DFT results

Q: What does r2SCAN give for FeCo (Amm2)?
A: The average Bader volume per Fe atom is 11.1 Å3 and the average Bader volume per Co atom is 11.7 Å3.

Q: What does r2SCAN give for Hf2ZrCo4Si4 (No. 71)?
A: The average Bader volume per Hf atom is 12.5 Å3, the average Bader volume per Zr atom is 13.8 Å3, the average Bader volume per Co atom is 12.9 Å3 and the average Bader volume per Si atom is 15.4 Å3.

Q: What does r2SCAN give for ordered Mg0.75Hg0.25 (No. 155)?
A: The average Bader volume per Mg atom is 9.7 Å3 and the average Bader volume per Hg atom is 57.3 Å3.

Q: What does r2SCAN give for CoNiCuAl (No. 216)?
A: The average Bader volume per Co atom is 14.2 Å3, the average Bader volume per Ni atom is 14.4 Å3, the average Bader volume per Cu atom is 11.4 Å3 and the average Bader volume per Al atom is 5.9 Å3.

Q: What does r2SCAN give for Sc4In2CN (No. 164)?
A: The average Bader volume per Sc atom is 11.1 Å3, the average Bader volume per In atom is 32.5 Å3, the average Bader volume per C atom is 17.5 Å3 and the average Bader volume per N atom is 15.5 Å3.

Q: What does r2SCAN+rVV10 give for C15H17ClN2 (P-1)?
A: The average Bader volume per C atom is 9.0 Å3, the average Bader volume per H atom is 6.6 Å3, the average Bader volume per N atom is 16.8 Å3 and the average Bader volume per Cl atom is 30.1 Å3.

Task: estimate the r2SCAN result for Sc8C3ON3 (R-3m).
Answer: average Bader volume per Sc atom 9.7 Å3, average Bader volume per C atom 16.6 Å3, average Bader volume per O atom 12.3 Å3 and average Bader volume per N atom 14.9 Å3

Task: estimate the r2SCAN+rVV10 result for Rb2BaCdBr6 (No. 14).
Answer: average Bader volume per Rb atom 29.3 Å3, average Bader volume per Ba atom 27.8 Å3, average Bader volume per Cd atom 17.0 Å3 and average Bader volume per Br atom 42.7 Å3

Task: estimate the r2SCAN+rVV10 result for Cs4CdSb2Cl12 (No. 166).
Answer: average Bader volume per Cs atom 38.4 Å3, average Bader volume per Cd atom 15.3 Å3, average Bader volume per Sb atom 18.3 Å3 and average Bader volume per Cl atom 32.5 Å3

Task: estimate the r2SCAN result for Fe3Rh (No. 123).
Answer: average Bader volume per Fe atom 11.3 Å3 and average Bader volume per Rh atom 16.5 Å3

Task: estimate the r2SCAN result for KGaAs2O7 (No. 2).
Answer: average Bader volume per K atom 20.4 Å3, average Bader volume per Ga atom 6.8 Å3, average Bader volume per As atom 7.8 Å3 and average Bader volume per O atom 15.5 Å3

Q: What does r2SCAN give for ordered PtZn2Ga0.5Al0.5 (No. 187)?
A: The average Bader volume per Pt atom is 24.7 Å3, the average Bader volume per Zn atom is 13.4 Å3, the average Bader volume per Ga atom is 14.0 Å3 and the average Bader volume per Al atom is 7.3 Å3.

Q: What does r2SCAN give for Eu3Pd4As4 (No. 47)?
A: The average Bader volume per Eu atom is 19.3 Å3, the average Bader volume per Pd atom is 20.7 Å3 and the average Bader volume per As atom is 22.0 Å3.

Q: What does r2SCAN+U give for groatite (NaCaMn2(HPO4)2(PO4))?
A: The average Bader volume per Na atom is 8.8 Å3, the average Bader volume per Ca atom is 12.2 Å3, the average Bader volume per Mn atom is 10.0 Å3, the average Bader volume per H atom is 1.3 Å3, the average Bader volume per P atom is 2.8 Å3 and the average Bader volume per O atom is 15.4 Å3.

Q: What does r2SCAN give for ordered ScSb0.5P0.5 (No. 166)?
A: The average Bader volume per Sc atom is 11.4 Å3, the average Bader volume per Sb atom is 35.6 Å3 and the average Bader volume per P atom is 29.1 Å3.

Q: What does r2SCAN+rVV10 give for CH2N6O2 (No. 2)?
A: The average Bader volume per C atom is 4.6 Å3, the average Bader volume per H atom is 2.5 Å3, the average Bader volume per O atom is 15.1 Å3 and the average Bader volume per N atom is 12.9 Å3.